Computed values

With rev-vdW-DF2, we obtain for Sb in place of one Al atom 2.9 Å below the Al-terminated NiAl(100) surface a vertical position of Sb above the clean surface's outermost atoms of -2.79 Å, a deviation of the antimony atom from the regular lattice position of 0.06 Å, a distance from the antimony atom to its nearest nickel neighbor of 2.58 Å, a distance from the antimony atom to its nearest aluminum neighbor of 2.95 Å, a Bader charge of the antimony atom of -0.07 e and a largest atomic displacement in the host lattice of 0.18 Å.